W (Im-3m), dilute Tl solute
functional: DFT-r2SCAN
ΔH_sol(Tl on W site): 3.45 eV
W-site substitutional solution enthalpy of Tl at solute saturation: 3.45 eV
Tl_W defect relaxation volume ΔV_rel: 4.8 Å^3
Tl_W–vacancy binding energy: 1.10 eV